DFT results

Q: What does SevenNet-0 (machine-learned potential) give for BaCaPb2Sn4O12 (space group No. 123)?
A: The average volume per atom is 14.1 Å³ per atom.